[r²SCAN] SbPO₄ (P2₁/m, no. 11), (010) slab, 14.6 Å slab: calculated bandgap = 4.16 eV
[PBE+D3(BJ)] 3R-MoSSe, 2D sheet, 3L: cleaving energy = 0.63 J/m^2